Simulation summary

## P4/mmm TiAl(110) on Pm-3m K3OI(100)
r2SCAN+rVV10 results
remark: this method failed a lab check: work of separation
work of separation W_sep: 1.41 J/m²

## Yb on AlGaAs2(001)
r2SCAN with HSE06 band edges results
remark: this method failed a lab check: a barrier's change between two contacts on one III–V crystal; this method failed a lab check: a barrier's change between two nitrides or other such compounds on Si or Ge
φ_Bn: 0.138 eV
φ_Bp: 1.60 eV

## rubidium chloride (110) deposited on lutetium pyrosilicate (010)
r2SCAN+rVV10 results
work of separation W_sep: 1.01 J/m²
minimum distance across the interface d_min: 2.59 angstrom
interface dipole potential step ΔV: -0.260 eV

## P-3m1 MgAl2C2(0001) on Pnma LaBO3(011)
r2SCAN+rVV10 results
work of separation W_sep: 0.896 J/m²
minimum distance across the interface d_min: 1.90 angstrom
interface dipole potential step ΔV: 3.19 eV

## niobium diselenide/single-layer antimony telluride junction
r2SCAN+rVV10 results
rigid work of separation: 0.314 J/m²
vertical distance between the monolayer and the surface: 3.33 angstrom
contact work function: 5.79 eV
vacuum level shift on adding the 2D layer: -0.801 eV

## manganese(II) fluoride (110) deposited on silicon (111), coincidence cell 4
r2SCAN+rVV10 results
minimum distance across the interface d_min: 1.74 angstrom

## Ge2As2Te5 (0001) deposited on chromium germanium telluride (0001)
r2SCAN+rVV10 results
work of separation W_sep: 0.320 J/m²
minimum distance across the interface d_min: 3.97 angstrom
interface dipole potential step ΔV: -0.495 eV

## Cmce BaSiN2(010) on F-43m BP(110)
r2SCAN+rVV10 results
work of separation W_sep: 0.692 J/m²
minimum distance across the interface d_min: 3.40 angstrom
interface dipole potential step ΔV: -2.98 eV

## P-4m2 CdZnTe2(100) [zincblende (110)] on P-4m2 InGaP2(112) [zincblende (110)]
r2SCAN+rVV10 with HSE06 band edges results
VBM of CdZnTe2 relative to InGaP2: -0.295 eV
CBM of CdZnTe2 relative to InGaP2: -0.546 eV

## strontium cyanamide (01-12)/silicon (110) interface
r2SCAN+rVV10 with HSE06 band edges results
VBM of SrCN2 relative to Si: -3.32 eV
CBM of SrCN2 relative to Si: -0.0233 eV

## rubidium oxide (111) deposited on trigonal silica (01-11), coincidence cell 2
r2SCAN+rVV10 results
minimum distance across the interface d_min: 1.57 angstrom

## MgAs4 (101)/SrGeTeO6 (11-20) interface
r2SCAN+rVV10 with HSE06 band edges results
VBM of MgAs4 relative to SrGeTeO6: 3.13 eV
CBM of MgAs4 relative to SrGeTeO6: -0.717 eV

## boron phosphide (110) deposited on strontium titanate (110)
r2SCAN+rVV10 results
work of separation W_sep: 1.47 J/m²
minimum distance across the interface d_min: 1.44 angstrom
interface dipole potential step ΔV: 1.68 eV

## CaTaB4 [Pbam]
r²SCAN results
formation energy per atom: -0.42 eV per atom

## lanthanum monosulfide (100) on a selenium dioxide (100) substrate
r2SCAN+rVV10 with HSE06 band edges results
remark: this method failed a lab check: a barrier's change between two metals on one substrate
φ_Bn: 1.29 eV
φ_Bp: 3.73 eV

## magnesium aluminate (111)/ScAl3N4 (010) [wurtzite (11-20)] interface
r2SCAN+rVV10 with HSE06 band edges results
VBM of MgAl2O4 relative to ScAl3N4: -0.935 eV
CBM of MgAl2O4 relative to ScAl3N4: 1.29 eV